DFT results

According to r2SCAN+rVV10 with HSE06 band edges, P63/mcm Zr5Si3(0001) on P42/nmc Zn3P2(101) (remark: this method failed a lab check: a barrier's change between two metals on one substrate) has an electron injection barrier of 0.297 eV and a hole injection barrier of 0.874 eV.
At the r2SCAN+rVV10 with HSE06 band edges level, monolayer HfSe2 on W(100) (remark: this method failed a lab check: a barrier's change between two contacts, against spectra) shows an electron injection barrier of 0.224 eV and a hole injection barrier of 0.913 eV.